- 4H-SiC [P63mc], As on Si's site next to a vacancy of C, on the hexagonal site of C and the hexagonal site of Si, net spin 1 μB at charge +2 and 0 μB at charge +1: r2SCAN + one-dimensional multiphonon theory with HSE06 coupling (remark: other routes probably dominate; depends on where the coupling is taken; such values missed their lab check badly, and real capture can be far faster) hole capture cross-section σp at 300 K via direct multiphonon emission, defect charge q = +1 before capture 1.2e-19 cm²
- wurtzite GaN [P63mc], Cd on Ga's site next to a vacancy of N, net spin 1 μB at charge +1 and 0 μB at charge 0: HSE06 + one-dimensional multiphonon theory (remark: one charge is never the lowest (negative U); such values missed their lab check badly, and real capture can be far faster) hole capture cross-section σp at 300 K via direct multiphonon emission, defect charge q = 0 before capture 5.3e-16 cm², hole capture cross-section σp at 150 K via direct multiphonon emission, defect charge q = 0 before capture 8.9e-16 cm², hole capture cross-section σp at 450 K via direct multiphonon emission, defect charge q = 0 before capture 3.8e-16 cm², hole capture coefficient Cp at 300 K by direct multiphonon capture, initial charge state 0 5.3e-09 cm³/s, activation energy of the hole capture cross section near 300 K for charge state 0 -0.02 eV
- diamond cubic Si [Fd-3m], Cr on Si's site, net spin 2 μB at charge 0 and 3 μB at charge -1: HISS + one-dimensional multiphonon theory with HSE06 coupling (remark: may be a broken-symmetry spin state; from an extrapolated curve; such values missed their lab check badly, and real capture can be far faster) direct nonradiative multiphonon electron capture cross section at T = 300 K, initial charge state 0 8.9e-17 cm²
- ZnGaInO4 [#10], selenium on the oxygen site, with its cations ordered, on the O site with 1 Ga + 3 In neighbours at a mean 2.15 Å, net spin 0 μB at charge +4 and 1 μB at charge +3: DD-r2SCAN + one-dimensional multiphonon theory with HSE06 coupling (remark: it has rearranged away from the named sites; one charge is never the lowest (negative U); an unsure charge correction; from an extrapolated curve; other routes probably dominate; such values missed their lab check badly, and real capture can be far faster) direct nonradiative multiphonon electron capture cross section at T = 300 K, initial charge state +4 1.3e-15 cm²
- HfZrO4 [Pc], Mn on Hf's site, net spin 4 μB at charge -1 and 5 μB at charge -2: HSE06 + one-dimensional multiphonon theory (remark: the host also self-traps holes; from an extrapolated curve; other routes probably dominate; depends on where the coupling is taken; such values missed their lab check badly, and real capture can be far faster) hole capture cross-section σp at 300 K via direct multiphonon emission, defect charge q = -2 before capture 4e-18 cm², hole capture cross-section σp at 150 K via direct multiphonon emission, defect charge q = -2 before capture 1.4e-18 cm², hole capture cross-section σp at 450 K via direct multiphonon emission, defect charge q = -2 before capture 1.5e-17 cm², hole capture coefficient Cp at 300 K by direct multiphonon capture, initial charge state -2 2.9e-11 cm³/s, activation energy of the hole capture cross section near 300 K for charge state -2 0.07 eV
- bixbyite In2O3 [Ia-3], Al on In's site, on the In site with 6 O neighbours at a mean 2.19 Å, net spin 1 μB at charge +1 and 0 μB at charge 0, in a metastable form at charge 0: HISS + one-dimensional multiphonon theory with HSE06 coupling (remark: the carrier changes its orbital on the way; other routes probably dominate; such values missed their lab check badly, and real capture can be far faster) direct nonradiative multiphonon electron capture cross section at T = 300 K, initial charge state +1 7.1e-19 cm²
- C [#227], single vacancy, net spin 1 μB at charge +1 and 0 μB at charge 0: DD-r2SCAN + one-dimensional multiphonon theory with HSE06 coupling (remark: the spin is unsure; may be a broken-symmetry spin state; other routes probably dominate; such values missed their lab check badly, and real capture can be far faster) hole capture cross-section σp at 300 K via direct multiphonon emission, defect charge q = 0 before capture 6.1e-18 cm²
- beta-Si3N4 [#176], rhodium on the silicon site, net spin 2 μB at charge -1 and 3 μB at charge -2: HSE06 + one-dimensional multiphonon theory (remark: such values missed their lab check badly, and real capture can be far faster) direct nonradiative multiphonon electron capture cross section at T = 300 K, initial charge state -1 4.9e-23 cm², direct nonradiative multiphonon electron capture cross section at T = 150 K, initial charge state -1 2e-24 cm², direct nonradiative multiphonon electron capture cross section at T = 450 K, initial charge state -1 5e-22 cm², Cn (300 K, direct multiphonon capture, defect charge q = -1 before capture) 6.8e-16 cm³/s, activation energy of the electron capture cross-section near 300 K, charge state -1 0.14 eV